{"formula": "free-standing 2H-WS2 monolayer with an adsorbed Se atom", "xc": "dielectric-dependent range-separated hybrid r²SCAN", "remark": "a charge is only barely stable", "stable charge state at midgap Fermi level [e]": 0.00, "maximum stable defect charge q_max [e]": 1, "lower limit of the stable charge-state range [e]": -1}
{"formula": "rearranged form of amorphous InGaZnO4 with OH", "case": "recoil ejection of Ga(OH) from the surface, kick along the outward normal to the group Ga(OH) as a whole, which has 3 Ga-O bonds to the surface and whose Ga lies 2.48 Å below the highest atom, 1.16 nm² cell at 0 K, one trajectory after a recoil of 16.61 eV", "xc": "r²SCAN molecular dynamics", "remark": "may be off, as the trajectory didn't conserve energy well; a learned potential made the glass", "potential energy gained by the system at time 8.73 fs [eV]": 1.25, "potential energy gained by the system at time 17.73 fs [eV]": 3.32, "potential energy gained by the system at time 28.23 fs [eV]": 5.37, "potential energy gained by the system at time 38.73 fs [eV]": 6.56, "potential energy gained by the system at time 52.23 fs [eV]": 7.70, "potential energy gained by the system at time 65.73 fs [eV]": 8.44}
{"formula": "lanthanum titanium antimonide La3TiSb5", "sg": "P6_3/mcm", "case": "r2SCAN-relaxed structure", "xc": "r²SCAN", "remark": "without dispersion, so weakly bound layers or chains may lie too far apart", "ρλ along the a axis at constant λ [×10⁻¹⁶ Ω m²]": 58.2, "ρλ along the c axis at constant λ [×10⁻¹⁶ Ω m²]": 19.0, "ratio λ/⟨σ⟩ of mean free path to direction-averaged conductivity (constant λ) [×10⁻¹⁶ Ω m²]": 34.5}
{"formula": "SiHI3 adsorbed on Si-terminated ZrSi2(021) (axes c < a < b)", "xc": "rev-vdW-DF2", "remark": "this method missed its lab check on binding energies; some starts fell apart, so it may be short-lived", "harmonic Gibbs free energy of adsorption at 10 Pa and 200 °C [eV]": 0.50, "harmonic Gibbs free energy of adsorption at 10 Pa and 300 °C [eV]": 0.77, "harmonic Gibbs free energy of adsorption at 10 Pa and 400 °C [eV]": 1.03}
{"formula": "electron-induced heterolytic cleavage TaCl4Br → TaCl3Br⁺ + Cl⁻ in the gas phase", "xc": "B2GP-PLYP-D3(BJ)//ωB97X-D3(BJ)", "remark": "not checked against measurements", "thermochemical threshold at 0 K [eV]": 7.14}
{"formula": "(-201)-cut slab of θ-Al2O3 (C2/m) with 6 cationic layers and vacuum on both sides", "case": "indexing cell: 11.8 × 2.9 × 5.6 Å, adsorbates: none", "xc": "one-shot HSE06 on r²SCAN+rVV10 orbitals and geometries", "remark": "not checked against measurements; the k-mesh can miss a band edge", "IP (average of both sides) [eV]": 8.82, "electron affinity averaged over both surfaces [eV]": 2.68, "theoretical bandgap energy (counting any surface states) [eV]": 6.1}
{"formula": "wurtzite CdS", "sg": "P6_3mc", "case": "point defect Al_i, chemical potentials referenced to the elemental phases", "xc": "r²SCAN+rVV10 with HSE06 band edges", "remark": "a lower state may be missing; the guest may have taken a host atom's site; an unsure finite-size correction; not checked against measurements", "defect formation energy at mid-gap [eV]": 0.07, "most stable charge state with the Fermi level at midgap [e]": 3}
{"formula": "wurtzite AlN", "sg": "P6_3mc", "case": "point defect Si_N, spin-polarized, total moment 2 μB at charge state +1 and 1 μB at charge state 0", "xc": "DD-r²SCAN", "remark": "such values missed their lab check", "reorganisation energy λ for q = +1, starting at the q = 0 equilibrium geometry [eV]": 0.79, "mean number of phonons emitted (Huang–Rhys factor) on relaxing in charge state +1 from the charge 0 geometry": 17, "energy of the effective phonon mode at charge +1, 1D configuration coordinate for the +1/0 transition [meV]": 40, "reorganisation energy λ for q = 0, starting at the q = +1 equilibrium geometry [eV]": 0.83, "mean number of phonons emitted (Huang–Rhys factor) on relaxing in charge state 0 from the charge +1 geometry": 15, "energy of the effective phonon mode at charge 0, 1D configuration coordinate for the +1/0 transition [meV]": 46}